DFT results

Crystal & Case & Functional & Remark & Initial-state O 1s binding-energy shift (relative to its element's mean in the defect-free film) [eV] & Initial-state O 1s binding-energy shift (relative to the same atom without the defect) [eV] \\
\hline
a-InGaZnO (In:Ga:Zn = 5:1:6) & O atom (bonded to 3 In and 1 Zn; 3.76 Å from the defect) at interstitial H (charge -1; as H on metal; nearest metals Zn at 1.7 Å, In at 2.0 Å, In at 2.8 Å, In at 3.0 Å and Zn at 3.1 Å) & DFT (r2SCAN) & not checked against measurements; a learned potential made the glass; usually not the lowest form at this charge; without the cell's charged background, about 0.2 eV higher per unit of positive charge; with the core hole its sign may differ & -0.18 & -0.14 \\